Simulation summary

DFT-r2SCAN predicts that an In atom (neighbours O at 2.02, 2.15, 2.17, 2.22 and 2.45 Å; H at 2.08 Å; nearest metal Ga at 2.97 Å; 2.08 Å from the defect) at interstitial H (charge 0; as H on metal; nearest metals Zn at 1.6 Å, In at 2.1 Å, Zn at 3.2 Å, In at 3.5 Å and Ga at 3.6 Å) in low-density non-crystalline InGaZnO4 (mass density 4.75 g/cm³) (remark: a learned potential made the glass; the structure isn't a minimum in HSE06; this form is never the stable one in HSE06) has a N_s↑ − N_s↓ in the atom's PAW sphere of -0.008 electrons, a p-orbital spin population in the atom's PAW sphere of 0.001 electrons and a d-orbital spin population in the atom's PAW sphere of 0.016 electrons.